Computed values

Formula & Symmetry & Method & Bulk modulus B [GPa] \\
\hline
Sc$_2$IrGa & Fm$\bar{3}$m, no. 225 & r2SCAN meta-GGA & 129 \\
SrCa$_3$S$_4$ & Cmmm, no. 65 & DFT (PBEsol) & 59 \\
CdBe$_3$SeTe$_3$ & Amm2, no. 38 & DFT (PBEsol) & 57 \\
HfZr2Co3Zn3In3 & Imm2 & PET-OMat-S (machine-learned potential) & 121 \\
CoSnCl4F2 & P-1 & DFT (PBEsol) & 31 \\
SrTiGe & P4/nmm, no. 129 & DFT (PBEsol) & 23 \\
CsCN & Pmmn, no. 59 & PET-MAD-S 1.6+D3(BJ) (machine-learned potential) & 14 \\
Ta$_2$V$_3$N$_5$ & P$\bar{6}$m2, no. 187 & PET-OMat-S (machine-learned potential) & 333 \\
NbW & Fd$\bar{3}$m, no. 227 & DFT (PBEsol) & 253 \\
BaCa$_2$PBi & P4mm, no. 99 & PET-MAD-S 1.6 (machine-learned potential) & 27 \\
Sn2GeSe3 & P3m1 & DFT-LDA & 50 \\
Ti$_8$CN & Fm$\bar{3}$m, no. 225 & HISS & 179 \\